With r2SCAN, we obtain for Lu2ZnO4 (space group Fd-3m) a stiffness coefficient c11 of 227 GPa, a stiffness coefficient c12 of 102 GPa and a stiffness coefficient c44 of 78.4 GPa.
With r2SCAN, we obtain for rhombohedral Zn₃Ba₂ (space group R-3m, No. 166) a smallest zinc–zinc separation d_min of 2.70 angstrom and a nearest-neighbour Ba–Zn distance of 3.46 angstrom.
With r2SCAN+rVV10, we obtain for monoclinic C₁₂H₁₄CaN₂O₈ (space group C2/m, No. 12) a theoretical VBM–CBM gap of 3.1 eV.
Calculations on monoclinic C₂₁H₁₅ClO (space group Cc, No. 9) with HSE06 yield a theoretical VBM–CBM gap of 2.9 eV.
With r2SCAN+rVV10, we obtain for ZnInCl3 (space group Cc) a nearest-neighbour Zn–Cl distance of 2.21 angstrom and a nearest-neighbour In–Cl distance of 3.00 angstrom.
Calculations on KSnI2Br (space group P21/m) with r2SCAN+rVV10 yield a principal EFG component V_zz at the K site of -0.75 ×10²¹ V/m², a quadrupole asymmetry parameter for potassium of 0.09, a magnitude of the K quadrupole coupling constant of 1.09 MHz, a highest pure quadrupole resonance frequency of potassium of 0.546 MHz, a principal EFG component V_zz at the Sn site of -6.57 ×10²¹ V/m² and a quadrupole asymmetry parameter for tin of 0.06.
Calculations on monoclinic RbSbOSe (space group Cc, No. 9) with r2SCAN+rVV10 yield a theoretical VBM–CBM gap of 2.1 eV.
With r2SCAN, we obtain for tetragonal Sn₄Zn₃Ba₂Ge (space group P-4m2, No. 115) an intraband plasma frequency of 4.74 eV, an RMS Fermi velocity of 9.62 ×10⁵ m/s, a λ × ρ_0 of 24.6 ×10⁻¹⁶ Ω m², an ω_p,min of 0.88 eV, a max. plasma freq. of 5.77 eV and a resistivity × MFP along the best axis of 16.9 ×10⁻¹⁶ Ω m².
With r2SCAN shifted to the HSE06 gap, we obtain for rhombohedral PaYCa₂O₆ (space group R3, No. 146) a refractive index extrapolated to infinite wavelength of 1.88, a high-frequency dielectric constant of 3.54, a RI at 589 nm of 1.91, a birefringence in the long-wavelength limit of 0.016, a 589 nm birefringence of 0.016 and an Abbe no. of 44.
Calculations on CsMnPO3F3 (space group P21) with r2SCAN+U yield a stiffness coefficient c44 of 21.1 GPa, a stiffness coefficient c55 of 15.5 GPa, a stiffness coefficient c66 of 21.2 GPa, a stiffness coefficient c15 of 6.2 GPa, a stiffness coefficient c25 of 3.3 GPa and a stiffness coefficient c35 of 5.9 GPa.
Calculations on monoclinic HgTeCl (space group C2/m, No. 12) with r2SCAN+rVV10 yield an E_f of -0.5 eV/atom.
Calculations on orthorhombic NbAgO₃ (space group Pbcm, No. 57) with r2SCAN shifted to the HSE06 gap yield a photon energy hν at the 1 per micron onset of direct absorption of 3.24 eV, a theoretical onset energy in excess of the band gap E_g of 0.09 eV, a photon energy hν at the 10 per micron onset of direct absorption of 3.79 eV, an absorption coefficient at 589 nm from direct transitions of 0.00 per μm and a theoretical maximum power conversion efficiency of a 0.5 μm thick solar cell from direct absorption of 2.5 %.
Calculations on triclinic GaZn₆Au (space group P-1, No. 2) with r2SCAN yield a volume per atom of 16 Å³ per atom.
With r2SCAN+rVV10 shifted to the HSE06 gap, we obtain for trigonal InTmCaCl₆ (space group P-31c, No. 163) (remark: 4f levels left out) a photon energy hν at the 1 per micron onset of direct absorption of 4.76 eV, a theoretical onset energy in excess of the band gap E_g of 0.20 eV, a photon energy hν at the 10 per micron onset of direct absorption of 4.87 eV, an absorption coefficient at 589 nm from direct transitions of 0.00 per μm and a theoretical maximum power conversion efficiency of a 0.5 μm thick solar cell from direct absorption of 0.0 %.
Calculations on tetragonal Pt₄Pd₃Rh (space group I4/mmm, No. 139) with r2SCAN yield a bulk resistivity times mean free path along the axis where the product is largest of 7.08 ×10⁻¹⁶ Ω m² and a degree of transport spin polarisation of 4 %.
Calculations on orthorhombic Al₃Ga₈Ca₃ (space group Immm, No. 71) with r2SCAN yield a reflectivity (450 nm) of 67 %, a reflectivity (550 nm) of 65 %, a reflectivity (633 nm) of 64 % and a reflectivity (650 nm) of 63 %.